Within r2SCAN ΔSCF, an In atom (with a share of the trapped electrons; neighbours O at 2.15, 2.23, 2.24, 2.36 and 2.36 Å; nearest metal In at 2.85 Å; 3.03 Å from the defect) at interstitial H (charge -1; as a hydroxyl; nearest metals In at 2.2 Å, In at 2.4 Å, In at 2.5 Å, In at 3.0 Å and In at 3.4 Å) in a-In2O3 (remark: not checked against measurements; a learned potential made the glass; it may ionize in a larger cell; metals trap two of the electrons, and in HSE06 such forms are almost never as stable as charge +1; without the cell's charged background, about 0.2 eV higher per unit of positive charge) is found to have an EB(In 3d) − ⟨EB(In 3d, defect-free film)⟩ of -0.11 eV.